Simulation summary

compound, system, method, remark, "d33,f along the film normal [pm/V]"
wurtzite GaN alloyed with In at 16.7% of the cation sites, "(0001) film at -2% biaxial strain, one quasi-random Ga40In8N48 cell, single domain", r²SCAN+rVV10, this method missed its lab check, 1.64